Relaxed structures from a DFT study of Zn on Hf's site near the interface of amorphous HfO2 on amorphous InGaZnO4

They can include metastable forms and reference structures, such as a clean host or a free molecule. Learned potentials proposed many of the starting structures, and made any amorphous part.

A periodic cell (Ga20Hf39In20O160Zn21), relaxed in r2SCAN:
260
Lattice="11 0 0 0 11 0 0 0 26.3517" pbc="T T T"
O 5.302 0.13 0.072
O 6.125 8.407 0.196
O 0.272 1.252 0.282
O 4.508 5.708 0.421
In 1.758 9.215 0.44
O 3.583 8.303 0.622
Ga 0.899 4.458 0.719
Zn 5.133 2.059 0.932
In 9.511 2.347 0.922
O 10.345 5.644 0.893
O 0.186 7.947 1.22
O 7.566 9.912 1.624
Zn 6.961 7.49 1.706
In 5.009 9.66 1.724
O 7.206 5.474 1.75
In 1.596 1.189 1.933
O 1.913 5.556 1.911
In 9.667 9.505 1.937
O 0.747 10.249 1.997
Zn 7.343 0.743 2.069
O 3.53 2.179 2.06
O 6.57 2.48 2.174
O 0.876 3.182 2.163
In 3.744 6.639 2.154
Ga 9.032 5.606 2.281
O 8.74 7.509 2.434
Ga 0.75 6.86 2.593
O 3.266 10.553 2.574
O 9.226 3.778 2.714
O 9.256 1.053 2.753
O 5.361 7.836 2.846
Zn 2.875 3.833 2.868
Zn 6.192 4.199 2.897
O 2.118 7.936 3.12
O 4.498 4.881 3.448
O 5.817 10.98 3.38
Ga 1.851 9.733 3.544
Zn 4.162 1.038 3.601
O 10.511 6.052 3.717
Zn 8.285 2.494 3.948
In 0.082 3.991 3.924
O 10.159 9.354 4.016
O 1.254 0.704 4.104
In 10.214 0.379 4.636
O 2.001 4.088 4.631
O 7.649 6.04 4.609
In 9.056 7.668 4.62
In 5.765 7.219 4.807
Ga 6.804 10.443 4.813
O 6.794 3.284 4.972
O 3.677 6.827 4.997
O 7.219 8.714 5.048
O 10.169 2.689 5.246
O 8.178 0.68 5.282
O 3.753 1.809 5.332
O 2.328 9.602 5.356
In 3.669 4.807 5.572
Ga 7.25 4.805 5.904
Zn 5.457 2.157 6.026
In 2.074 0.689 6.106
Ga 3.004 8.074 6.112
O 5.943 0.115 6.328
O 5.625 5.569 6.361
O 0.046 10.732 6.524
O 9.845 7.563 6.573
O 4.752 8.462 6.782
Zn 0.32 8.811 6.885
Ga 10.608 3.098 6.997
Ga 7.725 0.964 7.117
O 1.776 7.506 7.342
O 8.325 4.874 7.409
O 0.045 4.82 7.459
Ga 4.875 10.152 7.485
O 0.993 1.965 7.617
O 3.249 4.544 7.611
O 6.463 2.265 7.691
Ga 9.701 6.124 7.654
O 3.153 10.776 7.748
O 9.19 2.168 7.804
Zn 5.558 6.947 7.759
Zn 1.725 5.674 8.079
O 8.478 10.587 8.085
In 10.411 0.418 8.46
O 7.219 7.247 8.703
In 7.78 3.467 8.945
O 0.581 9.553 8.889
O 5.765 10.422 9.05
Zn 2.003 2.312 9.184
Ga 4.173 4.549 9.284
O 4.513 6.452 9.298
In 7.559 9.181 9.267
Ga 2.37 10.025 9.274
Zn 5.484 1.406 9.443
O 10.249 6.701 9.379
O 3.919 2.688 9.557
O 6.087 4.472 10.034
O 3.629 8.914 10.001
O 2.382 5.429 10.128
Ga 10.883 8.362 10.139
O 2.124 0.489 10.304
O 7.167 1.949 10.287
O 10.093 0.942 10.43
O 9.007 3.978 10.605
In 6.331 6.586 10.578
Ga 3.152 7.156 10.576
O 9.249 9.056 10.639
Ga 9.619 5.7 10.814
O 1.326 2.786 10.961
O 1.392 7.917 11.11
O 6.469 8.765 11.092
Ga 4.914 9.852 11.097
O 5.037 0.679 11.3
In 8.311 0.64 11.373
Zn 0.637 0.595 11.589
In 3.371 1.847 11.583
Zn 6.766 3.331 11.716
Ga 1.698 4.436 11.658
O 8.174 6.442 11.652
O 10.987 5.221 11.935
O 4.544 6.75 11.915
O 3.489 3.925 12.144
In 9.872 3.225 12.455
In 8.575 8.448 12.59
O 0.24 9.929 12.572
O 4.214 9.419 12.768
O 7.936 2.162 12.897
Ga 4.472 5.214 12.901
Ga 1.045 8.318 12.993
O 8.049 10.5 13.043
O 10.77 1.542 13.206
O 6.198 4.524 13.156
O 2.625 0.997 13.325
O 10.379 7.475 13.395
Zn 5.496 8.229 13.446
O 2.001 6.666 13.453
O 1.163 3.904 13.602
Zn 7.762 5.791 13.747
O 7.197 7.62 13.863
O 9.379 4.59 14.005
Zn 10.274 10.711 13.983
Hf 0.214 5.711 14.156
Zn 3.284 10.31 14.157
Hf 1.423 2.109 14.473
Hf 7.428 0.961 14.634
O 4.26 5.488 14.729
O 1.853 8.845 14.729
O 5.661 2.238 15.051
Hf 2.993 7.107 15.257
O 4.702 8.203 15.287
Hf 5.681 4.214 15.402
O 8.971 10.869 15.414
O 0.668 0.304 15.528
O 7.342 5.203 15.717
O 6.09 10.813 15.707
O 8.428 2.341 15.751
O 2.883 2.603 15.834
O 1.651 5.633 15.844
O 0.08 2.779 15.932
O 10.203 6 15.942
O 3.346 10.719 16.064
Hf 9.206 4.247 16.215
Hf 4.528 1.25 16.514
Hf 10.005 1.142 16.61
Hf 5.855 9.01 16.727
Hf 1.317 9.72 16.708
O 7.542 8.048 16.888
O 2.433 7.838 17.111
O 10.837 8.238 17.114
O 5.362 4.21 17.322
Hf 1.777 3.336 17.473
Hf 0.63 6.392 17.479
O 10.896 4.312 17.664
O 10.478 10.577 17.83
O 5.115 7.357 17.857
O 5.854 1.429 18.024
O 8.32 4.576 17.977
Hf 6.782 6.069 18.13
Hf 9.058 8.75 18.093
O 3.472 2.242 18.253
O 9.346 1.947 18.355
O 2.246 10.207 18.369
O 5.119 9.872 18.487
O 1.041 1.944 18.629
O 2.135 5.102 18.561
O 7.976 10.388 18.577
Hf 3.594 8.442 18.948
Hf 5.21 3.176 19.143
O 8.14 7.163 19.166
Hf 9.847 3.761 19.334
O 10.609 6.071 19.339
O 1.704 7.675 19.596
Hf 6.309 0.22 19.737
Hf 9.645 0.38 19.691
Hf 2.545 0.817 19.672
O 5.847 5.249 19.665
O 10.036 8.881 19.897
O 6.832 2.443 20.149
O 4.547 1.225 20.356
Hf 1.411 5.702 20.401
O 0.538 0.135 20.566
O 8.638 4.75 20.553
O 4.292 7.556 20.603
O 2.999 9.838 20.611
O 0.46 3.972 20.719
O 9.651 2.184 20.836
O 4.144 3.79 20.772
Hf 9.283 6.698 20.903
Hf 0.876 9.054 20.883
O 8.059 0.144 20.958
O 2.267 1.921 21.406
O 5.982 9.845 21.408
Hf 4.714 5.68 21.565
Hf 7.563 3.438 21.721
O 0.216 7.035 21.718
Hf 0.375 2.182 21.921
O 7.911 7.836 21.859
O 2.598 5.984 21.98
Hf 4.274 9.158 22.179
O 9.985 9.646 22.181
Hf 4.122 2.317 22.32
O 6.555 5.114 22.251
Hf 7.877 9.789 22.5
O 1.886 8.842 22.693
O 4.156 0.21 22.831
O 9.035 5.668 22.81
O 6.135 2.382 22.879
O 5.132 7.29 22.988
O 4.147 4.263 23.198
O 8.643 2.905 23.368
O 0.518 0.882 23.531
O 0.386 3.417 23.498
Hf 7.309 6.667 23.491
Hf 1.558 6.957 23.505
O 9.726 9.448 23.639
Zn 0.644 10.043 23.988
O 7.274 0.129 24.06
O 7.144 8.607 24.208
O 3.211 2.071 24.304
Hf 9.693 4.458 24.364
O 4.143 9.201 24.355
O 0.143 5.978 24.565
Hf 7.231 2.112 24.674
O 3.066 6.36 24.69
Hf 3.98 0.16 24.814
O 5.952 5.8 24.84
Hf 1.186 2.126 25.021
O 0.857 8.369 25.048
Hf 4.03 4.4 25.169
O 8.552 6.26 25.218
Hf 4.721 7.439 25.261
O 5.533 2.979 25.616
O 2.2 10.946 25.607
O 8.249 3.62 25.745
Hf 7.447 9.92 25.808
O 10.757 3.499 25.894
Hf 10.209 7.28 25.875
O 2.289 3.76 26.004
O 9.24 9.076 26.157
O 8.057 1.019 26.305
Zn 6.989 5.017 26.262

A periodic cell (Ga20Hf39In20O160Zn21, charge +2), relaxed in r2SCAN:
260
Lattice="11 0 0 0 11 0 0 0 26.3517" pbc="T T T"
O 5.304 0.106 0.208
O 0.344 1.232 0.246
O 6.117 8.397 0.187
O 4.476 5.691 0.406
In 1.744 9.232 0.384
O 3.547 8.275 0.615
Ga 0.872 4.439 0.722
In 9.498 2.292 0.896
O 10.331 5.631 0.892
Zn 5.12 2.029 0.958
O 0.225 7.929 1.168
O 7.596 9.946 1.617
Zn 6.958 7.486 1.707
In 4.94 9.634 1.745
O 7.19 5.468 1.766
O 1.904 5.53 1.907
In 9.684 9.509 1.915
In 1.597 1.179 1.955
O 0.748 10.236 1.962
O 3.528 2.167 2.078
O 6.624 2.474 2.101
Zn 7.303 0.717 2.187
O 0.863 3.161 2.156
In 3.732 6.608 2.176
Ga 9.02 5.588 2.289
O 8.748 7.512 2.394
Ga 0.744 6.846 2.571
O 3.237 10.54 2.617
O 9.245 1.022 2.719
O 9.228 3.759 2.71
O 5.353 7.827 2.833
Zn 2.873 3.82 2.874
Zn 6.207 4.157 2.923
O 2.103 7.916 3.12
O 4.503 4.859 3.438
O 5.814 10.97 3.398
Zn 4.134 1.013 3.627
Ga 1.804 9.704 3.553
O 10.499 6.047 3.695
In 0.085 3.989 3.921
Zn 8.337 2.509 3.996
O 10.19 9.335 3.99
O 1.227 0.684 4.101
In 10.199 0.353 4.644
O 2 4.079 4.628
O 7.655 6.031 4.588
In 9.068 7.657 4.607
In 5.767 7.212 4.804
Ga 6.792 10.427 4.847
O 6.784 3.281 4.952
O 3.678 6.824 4.975
O 7.227 8.701 5.024
O 10.154 2.683 5.235
O 8.166 0.678 5.275
O 3.738 1.789 5.343
O 2.285 9.579 5.366
In 3.663 4.808 5.573
Ga 7.246 4.804 5.893
Zn 5.438 2.154 6.035
In 2.054 0.67 6.112
Ga 2.998 8.058 6.105
O 5.623 5.571 6.348
O 5.937 0.103 6.351
O 0.023 10.723 6.523
O 9.844 7.555 6.561
O 4.748 8.456 6.772
Zn 0.326 8.798 6.877
Ga 10.594 3.089 6.995
Ga 7.714 0.964 7.123
O 1.777 7.489 7.34
O 0.036 4.809 7.448
O 8.316 4.867 7.4
Ga 4.857 10.137 7.501
O 0.975 1.954 7.614
O 3.25 4.541 7.608
Ga 9.696 6.116 7.644
O 6.443 2.263 7.694
O 9.171 2.163 7.798
Zn 5.542 6.938 7.759
O 3.139 10.768 7.751
Zn 1.715 5.661 8.073
O 8.459 10.582 8.085
In 10.394 0.407 8.461
O 7.204 7.242 8.702
In 7.769 3.468 8.942
O 0.565 9.543 8.88
O 5.743 10.415 9.075
Zn 1.983 2.299 9.185
Ga 4.158 4.543 9.288
O 4.506 6.445 9.307
In 7.559 9.17 9.269
Ga 2.348 10.018 9.275
Zn 5.47 1.419 9.442
O 10.231 6.691 9.374
O 3.901 2.681 9.557
O 6.073 4.464 10.04
O 3.615 8.906 9.988
O 2.369 5.428 10.126
Ga 10.869 8.349 10.125
O 2.108 0.481 10.31
O 7.152 1.944 10.283
O 10.079 0.947 10.426
O 8.972 3.979 10.618
In 6.323 6.578 10.573
Ga 3.136 7.155 10.57
O 9.242 9.053 10.636
Ga 9.599 5.699 10.814
O 1.315 2.782 10.966
Ga 4.914 9.858 11.043
O 1.377 7.921 11.107
O 6.461 8.76 11.103
O 5.023 0.686 11.296
In 8.3 0.644 11.372
Zn 0.614 0.584 11.589
In 3.347 1.848 11.585
Zn 6.765 3.347 11.712
Ga 1.683 4.437 11.651
O 8.158 6.445 11.662
O 10.968 5.214 11.934
O 4.535 6.767 11.93
O 3.475 3.93 12.138
In 9.856 3.23 12.457
In 8.566 8.453 12.587
O 0.216 9.934 12.587
O 4.227 9.461 12.744
O 7.913 2.169 12.899
Ga 4.462 5.213 12.896
Ga 1.02 8.32 12.983
O 8.07 10.511 13.053
O 10.74 1.541 13.212
O 6.193 4.538 13.166
O 2.611 0.998 13.332
O 1.985 6.665 13.445
O 10.361 7.471 13.392
Zn 5.484 8.225 13.382
O 1.143 3.901 13.605
Zn 7.753 5.812 13.745
O 7.18 7.643 13.874
O 9.361 4.595 14.016
Zn 10.214 10.714 13.978
Hf 0.2 5.713 14.148
Zn 3.26 10.305 14.137
Hf 1.388 2.103 14.464
Hf 7.413 0.987 14.632
O 4.242 5.479 14.727
O 1.84 8.844 14.717
O 5.641 2.253 15.051
Hf 2.984 7.099 15.235
O 4.699 8.199 15.235
Hf 5.68 4.229 15.393
O 8.934 10.884 15.44
O 0.627 0.299 15.546
O 7.331 5.236 15.735
O 6.058 10.829 15.688
O 8.411 2.362 15.761
O 2.852 2.59 15.831
O 1.64 5.636 15.843
O 10.196 6.018 15.942
O 0.07 2.777 15.954
O 3.316 10.705 16.055
Hf 9.191 4.266 16.211
Hf 4.491 1.248 16.483
Hf 9.977 1.145 16.629
Hf 5.85 9.018 16.669
Hf 1.307 9.717 16.682
O 7.56 8.108 16.899
O 2.435 7.847 17.091
O 10.821 8.254 17.163
O 5.356 4.251 17.321
Hf 1.742 3.328 17.459
Hf 0.619 6.399 17.465
O 10.875 4.332 17.669
O 5.115 7.377 17.829
O 10.417 10.587 17.887
O 5.828 1.453 17.995
O 8.309 4.601 17.988
Hf 6.769 6.074 18.119
Hf 9.045 8.771 18.134
O 3.446 2.247 18.237
O 9.32 1.974 18.373
O 5.096 9.901 18.434
O 2.191 10.214 18.365
O 1.014 1.944 18.649
O 2.122 5.093 18.554
O 7.952 10.408 18.648
Hf 3.604 8.453 18.9
Hf 5.18 3.206 19.116
O 8.12 7.181 19.18
Hf 9.817 3.795 19.333
O 10.602 6.088 19.36
O 1.702 7.665 19.544
Hf 2.529 0.841 19.645
Hf 6.271 0.267 19.675
Hf 9.595 0.418 19.717
O 5.836 5.266 19.665
O 9.995 8.878 20.03
O 6.809 2.454 20.105
O 4.519 1.252 20.33
Hf 1.409 5.688 20.377
O 8.624 4.783 20.572
O 4.257 7.563 20.586
O 2.968 9.845 20.564
O 0.444 0.112 20.653
O 4.112 3.817 20.75
O 0.442 3.985 20.724
Hf 0.924 9.026 20.802
O 9.602 2.224 20.855
Hf 9.269 6.745 20.9
O 8.019 0.175 21.038
O 5.865 9.867 21.342
O 2.24 1.939 21.369
Hf 4.71 5.689 21.554
Hf 7.545 3.434 21.689
O 0.215 7.117 21.717
Hf 0.355 2.202 21.903
O 7.888 7.916 21.866
O 2.575 5.998 21.97
O 6.554 5.126 22.246
Hf 4.16 9.127 22.171
Hf 4.09 2.336 22.284
Hf 7.52 9.855 22.501
O 1.965 8.83 22.644
O 9.73 9.664 22.613
O 4.053 0.192 22.768
O 6.103 2.387 22.825
O 9.038 5.734 22.818
O 5.159 7.321 22.974
O 4.135 4.282 23.177
O 8.595 2.922 23.363
O 0.587 0.881 23.496
O 0.352 3.409 23.499
Hf 7.298 6.672 23.491
Hf 1.518 6.937 23.497
O 9.465 10.323 23.725
Zn 1.109 10.132 23.955
O 6.646 0.112 24.168
O 7.298 8.63 24.218
O 3.256 2.086 24.297
O 4.196 9.208 24.349
Hf 9.659 4.443 24.382
O 0.128 5.966 24.581
Hf 7.165 2.133 24.663
O 3.036 6.37 24.669
Hf 4.174 0.185 24.753
O 5.939 5.812 24.843
O 0.753 8.431 24.928
Hf 1.214 2.139 25.007
Hf 4.013 4.38 25.151
O 8.534 6.241 25.224
Hf 4.679 7.42 25.29
O 2.324 10.892 25.506
O 5.501 2.943 25.609
O 8.205 3.615 25.75
Hf 7.391 9.95 25.84
O 10.725 3.47 25.892
Hf 10.187 7.267 25.884
O 2.261 3.774 25.975
O 8.14 0.97 26.113
O 9.218 9.072 26.135
Zn 6.975 5.034 26.278

A periodic cell (Ga20Hf39In20O160Zn21), relaxed in r2SCAN:
260
Lattice="11 0 0 0 11 0 0 0 26.3517" pbc="T T T"
O 6.105 8.451 0.194
O 5.285 0.151 0.313
O 0.234 1.204 0.252
In 1.766 9.315 0.296
O 4.494 5.732 0.397
O 3.531 8.295 0.615
Ga 0.897 4.425 0.72
In 9.492 2.319 0.892
O 10.351 5.638 0.886
Zn 5.133 2.046 0.985
O 0.285 7.934 1.131
O 7.661 9.929 1.579
O 7.207 5.518 1.736
Zn 6.99 7.563 1.689
In 4.913 9.651 1.751
In 1.659 1.143 1.864
O 1.917 5.521 1.903
In 9.72 9.496 1.884
O 0.763 10.231 1.948
Zn 7.295 0.701 2.11
O 3.552 2.171 2.122
O 0.892 3.133 2.144
In 3.726 6.643 2.147
O 6.639 2.501 2.165
Ga 9.034 5.611 2.278
O 8.777 7.524 2.409
Ga 0.757 6.85 2.546
O 9.222 1.074 2.734
O 9.238 3.786 2.691
O 3.238 10.521 2.709
Zn 6.181 4.226 2.84
O 5.364 7.835 2.829
Zn 2.869 3.821 2.878
O 2.1 7.9 3.163
O 4.501 4.89 3.431
O 5.832 10.967 3.398
Ga 1.758 9.694 3.565
Zn 4.149 1.006 3.653
O 10.52 6.048 3.685
Zn 8.232 2.519 3.877
In 0.087 3.975 3.895
O 10.222 9.361 3.983
O 1.235 0.681 4.093
In 10.193 0.409 4.606
O 2 4.094 4.635
O 7.678 6.038 4.586
In 9.094 7.677 4.595
In 5.786 7.211 4.783
Ga 6.81 10.434 4.838
O 6.791 3.281 4.984
O 3.7 6.828 5
O 7.243 8.704 5.037
O 10.177 2.697 5.237
O 8.173 0.679 5.282
O 3.739 1.794 5.368
O 2.152 9.523 5.423
In 3.681 4.806 5.561
Ga 7.269 4.81 5.888
Zn 5.448 2.165 6.034
In 2.033 0.685 6.099
Ga 3.002 8.049 6.123
O 5.945 0.118 6.343
O 5.644 5.58 6.346
O 9.891 7.572 6.543
O 10.992 10.776 6.515
O 4.745 8.484 6.77
Zn 0.378 8.842 6.801
Ga 10.616 3.099 6.983
Ga 7.727 0.987 7.109
O 8.337 4.897 7.401
O 1.8 7.487 7.385
O 0.06 4.815 7.457
Ga 4.861 10.166 7.492
O 0.992 1.97 7.627
O 3.273 4.531 7.601
Ga 9.733 6.133 7.623
O 6.457 2.276 7.699
Zn 5.548 6.96 7.738
O 3.135 10.781 7.736
O 9.187 2.186 7.798
Zn 1.742 5.656 8.069
O 8.454 10.616 8.107
In 10.398 0.424 8.456
O 7.2 7.269 8.693
In 7.784 3.481 8.931
O 0.577 9.562 8.864
O 5.736 10.429 9.069
Zn 2.004 2.305 9.193
Ga 4.182 4.547 9.275
O 4.511 6.455 9.284
In 7.548 9.195 9.266
Ga 2.361 10.024 9.262
O 10.238 6.699 9.364
Zn 5.486 1.419 9.451
O 3.917 2.691 9.572
O 6.087 4.479 10.028
O 3.622 8.915 9.993
O 2.393 5.418 10.131
Ga 10.879 8.36 10.096
O 2.133 0.482 10.312
O 7.173 1.96 10.282
O 10.096 0.951 10.43
O 8.991 3.982 10.613
In 6.328 6.595 10.559
Ga 3.146 7.156 10.556
O 9.251 9.057 10.623
Ga 9.615 5.703 10.803
O 1.321 2.781 10.973
O 1.378 7.915 11.089
O 6.467 8.774 11.1
Ga 4.907 9.865 11.08
O 5.049 0.689 11.32
In 8.31 0.647 11.364
Zn 0.634 0.579 11.586
In 3.371 1.842 11.593
O 8.168 6.447 11.643
Zn 6.787 3.346 11.706
Ga 1.698 4.436 11.655
O 10.983 5.218 11.926
O 4.545 6.747 11.905
O 3.474 3.914 12.173
In 9.883 3.226 12.446
In 8.57 8.448 12.569
O 0.23 9.927 12.579
O 4.2 9.416 12.75
O 7.934 2.165 12.899
Ga 4.48 5.207 12.886
Ga 1.031 8.309 12.968
O 8.078 10.506 13.042
O 10.749 1.528 13.207
O 6.206 4.527 13.156
O 2.611 0.986 13.33
O 1.991 6.652 13.43
O 10.368 7.469 13.389
Zn 5.491 8.221 13.406
O 1.129 3.888 13.607
Zn 7.762 5.803 13.745
O 7.194 7.631 13.86
O 9.368 4.588 14.006
Zn 10.228 10.703 13.973
Hf 0.204 5.709 14.148
Zn 3.272 10.295 14.144
Hf 1.392 2.088 14.465
Hf 7.421 0.975 14.624
O 4.259 5.479 14.717
O 1.842 8.83 14.709
O 5.649 2.24 15.04
Hf 2.992 7.096 15.224
O 4.704 8.194 15.26
Hf 5.681 4.214 15.393
O 8.943 10.87 15.429
O 0.634 0.285 15.541
O 7.336 5.213 15.731
O 6.066 10.814 15.677
O 8.414 2.342 15.761
O 2.857 2.584 15.825
O 1.647 5.631 15.83
O 0.065 2.757 15.947
O 10.204 5.996 15.944
O 3.316 10.704 16.062
Hf 9.204 4.243 16.21
Hf 4.506 1.238 16.489
Hf 9.98 1.123 16.636
Hf 5.874 9.006 16.678
Hf 1.307 9.698 16.683
O 7.584 8.088 16.869
O 2.451 7.831 17.076
O 10.835 8.227 17.158
O 5.347 4.202 17.312
Hf 1.744 3.299 17.46
Hf 0.637 6.377 17.474
O 10.878 4.301 17.671
O 5.147 7.346 17.825
O 10.425 10.554 17.869
O 5.828 1.424 18
O 8.313 4.558 17.977
Hf 6.784 6.038 18.124
Hf 9.047 8.745 18.122
O 3.443 2.222 18.235
O 9.316 1.93 18.379
O 5.102 9.87 18.428
O 2.169 10.18 18.375
O 2.124 5.059 18.549
O 1.01 1.901 18.622
O 7.944 10.373 18.608
Hf 3.632 8.415 18.894
Hf 5.185 3.171 19.131
O 8.132 7.155 19.162
Hf 9.82 3.744 19.338
O 10.604 6.067 19.346
O 1.717 7.611 19.497
Hf 6.279 0.222 19.707
Hf 9.602 0.361 19.73
Hf 2.531 0.819 19.651
O 5.855 5.224 19.656
O 9.987 8.9 20.027
O 6.816 2.426 20.121
O 4.519 1.24 20.324
Hf 1.396 5.651 20.379
O 2.99 9.822 20.539
O 8.629 4.753 20.553
O 4.255 7.525 20.56
O 0.464 0.081 20.657
O 4.105 3.812 20.746
O 0.436 3.946 20.719
Hf 0.949 8.994 20.733
O 9.62 2.17 20.859
Hf 9.267 6.717 20.909
O 8.022 0.097 20.998
O 5.836 9.872 21.344
O 2.234 1.933 21.354
Hf 4.692 5.693 21.562
Hf 7.53 3.447 21.699
O 0.21 7.1 21.679
Hf 0.356 2.151 21.936
O 7.896 7.886 21.851
O 2.561 5.982 21.964
O 6.547 5.148 22.238
Hf 4.134 9.178 22.193
Hf 4.082 2.329 22.297
Hf 7.567 9.8 22.533
O 1.883 8.84 22.587
O 4.02 0.198 22.773
O 6.096 2.401 22.82
O 9.045 5.711 22.802
O 5.071 7.332 22.972
O 9.608 9.67 23.147
O 4.136 4.298 23.177
O 8.583 2.942 23.358
O 0.632 0.842 23.537
O 0.37 3.371 23.502
Hf 7.308 6.67 23.483
Hf 1.555 6.958 23.486
Zn 0.478 9.998 23.765
O 8.837 10.686 23.925
O 7.08 8.605 24.202
O 6.393 0.187 24.312
O 3.289 2.098 24.274
Hf 9.692 4.427 24.364
O 4.051 9.239 24.386
O 0.147 5.981 24.531
Hf 7.144 2.141 24.674
O 3.042 6.386 24.68
Hf 4.207 0.217 24.787
O 5.941 5.825 24.823
O 0.78 8.46 24.924
Hf 1.247 2.064 25.058
Hf 4.02 4.415 25.155
O 8.549 6.245 25.202
Hf 4.715 7.473 25.27
O 5.52 2.996 25.639
O 8.235 3.625 25.75
Hf 7.458 9.981 25.796
O 2.447 0.187 25.87
O 10.765 3.477 25.886
Hf 10.214 7.261 25.867
O 2.298 3.741 25.997
O 9.235 9.005 26.112
O 8.065 1.018 26.175
Zn 7.012 5.066 26.247
